Calculated properties

[r2SCAN+rVV10] CuPd(110) on Y2SiO5(001) (X2 oxyorthosilicate structure): interfacial spacing d = 2.15 Å
[HSE06 with spin–orbit coupling] interface of In0.5Al0.125Ga0.375P with AlAs on GaAs(110): conduction band offset of AlAs with respect to In0.5Al0.125Ga0.375P = -0.127 eV, valence band offset of In0.5Al0.125Ga0.375P with respect to AlAs = 0.014 eV, calculated bandgap of In0.5Al0.125Ga0.375P = 2.082 eV, calculated bandgap of AlAs = 1.969 eV
[r2SCAN+rVV10] film of P63/mmc Hf(10-10) on P4/nmm InBi(001): work of separation = 2.00 J/m2, shortest distance across the interface = 2.89 Å, work function of Hf minus that of InBi = -0.50 eV
[r2SCAN+rVV10] film of Pm-3m BaNbO3(110) on Pm-3n W(110): work of separation = 2.27 J/m2, shortest distance across the interface = 1.97 Å, work function of BaNbO3 minus that of W = -1.72 eV